Simulation summary

formula  symmetry  case  method  calculated bandgap [eV]
hexagonal SrPt₂Zn₃  P6/mmm, #191  [11-20]–[1-100] shear strain: +3.38%  hybrid DFT (HSE06)  0.0
tetragonal PdSi₂  I4/mcm, #140  -  HSEsol  0.0
tetragonal NaMnSb  P4/nmm, #129  -  DFT (PBEsol)  0.5
rhombohedral Ba₂AuAl₂  R-3m, #166  -  r²SCAN+SOC  0.0
tetragonal Ga₃B₄P₇  I-4m2, #119  (100)-plane biaxial strain: -2%  hybrid DFT (HSE06)  0.7
hexagonal Ti₆MoAlC₄  P-6m2, #187  -  hybrid DFT (HSE06)  0.0
ZrAuAl2  P4/mmm  -  optB88-vdW  0.0
tetragonal TaAsO₅  P4/nmm, #129  cell parameters taken from TaPO₅  DFT (PBEsol)  4.0